the unimolecular decomposition Sn(GeH3)Cl3⁻ → GeH3 + SnCl3⁻ in vacuum was studied in ωB97M-V//ωB97X-D3(BJ) (remark: not checked against measurements), where its E_diss at 0 K equals 0.40 eV.